DFT (r2SCAN) run on iridium manganese telluride Ir2MnTe6 (No. 12), (0 1 0) surface, t_film = 7.9 Å finished: calculated band gap = 0.00 eV
r2SCAN+D3(BJ) run on strontium magnesium zinc fluoride SrMgZn2F8 (No. 65) finished: hole mass (harmonic mean over directions) = 4.788 m_e
DFT (LDA) run on Pt2Sn3 intermetallic (No. 167), (11-20) surface, t_film = 10.2 Å (remark: doubtful: it includes the strain energy of another functional's geometry) finished: surface energy = 1.24 J/m2
hybrid DFT (HSE06) run on YSc7 intermetallic (No. 225), Vac_Y^0 center, Y-rich limit, 32-atom supercell (remark: doubtful: it includes the strain energy of another functional's geometry) finished: defect formation energy = 1.96 eV
rev-vdW-DF2 run on Ti3CuAl2 intermetallic (No. 10), (0 0 1) surface, t_film = 13.7 Å finished: work function = 4.31 eV
MS-B86bl run on La8Rh5Ag intermetallic (No. 82), Ir_Rh center (site 2 of 2), 1 out of 10 (remark: doubtful: it includes the strain energy of another functional's geometry) finished: substitution energy = 0.05 eV
DFT (PBEsol) run on BaAu2InSn intermetallic, (100) slab, ca. 9 Å thick (remark: doubtful) finished: density of states within about 0.2 eV of the Fermi level = 0.477 states/eV per atom
hybrid DFT (HSE06) run on Ti2Rh (Cmcm), (001) surface, 4.3 Å film finished: calculated band gap = 0.00 eV; vs lab value: bulk Ti2Rh (phase not stated): band gap = 0 eV (a metal, no gap)
mBJ run on GaGeO3 (No. 162) finished: hole mass (harmonic mean over directions) = 1.057 m_e
DFT (PBEsol) run on Sn2Si3C2Ge3 (No. 119) finished: elastic constant C33 = 126.0 GPa, elastic constant C44 = 61.74 GPa, Poisson's ratio (Hill average) = 0.323, Vickers hardness (empirical estimate) = 5.826 GPa, longitudinal speed of sound in a polycrystal = 5.409 km/s, transverse speed of sound in a polycrystal = 2.767 km/s
DFT (PBEsol) run on hafnium vanadium phosphide HfV6P4 (No. 187) finished: density of states within about 0.4 eV of the Fermi level = 0.847 states/eV per atom
DFT (PBEsol) run on Y2Cu2Ga intermetallic (No. 65) finished: lowest optical phonon at the zone centre (negative if imaginary) = 86.21 cm⁻¹
DFT (PBEsol) run on TiVRhGa intermetallic (No. 216), (1 1 0) surface, t_film = 4.3 Å finished: density of states within about 0.2 eV of the Fermi level = 0.919 states/eV per atom, spin polarisation near the Fermi level = 29.59 %, largest spin moment on one atom = 2.019 μB
hybrid DFT (HSE06) run on Fe5Pt4Pd intermetallic (No. 10), (1 1 0) surface, t_film = 6.9 Å (remark: doubtful: it includes the strain energy of another functional's geometry) finished: surface energy = 1.97 J/m2
rVV10 run on Y2Ga2I5Cl3 (No. 1) finished: density = 3.962 g/cm³, mean distance to the nearest neighbour = 2.883 Å, lattice constant a = 7.879 Å, lattice constant b = 8.119 Å, lattice constant c = 8.454 Å, mean distance from I to its 3 nearest neighbours = 3.155 Å
DFT (PBEsol) run on Cu3Al intermetallic (No. 194) finished: density of states within about 0.4 eV of the Fermi level = 0.292 states/eV per atom